{"formula": "AgCo₂BO₄", "sg": "No. 121", "xc": "rVV10", "remark": "not the ground state; doubtful", "electron band mass [m₀]": 0.32}
{"formula": "ordered BeCdS₀.₅Te₁.₅", "sg": "No. 25", "xc": "AM05", "electron band mass [m₀]": 0.15}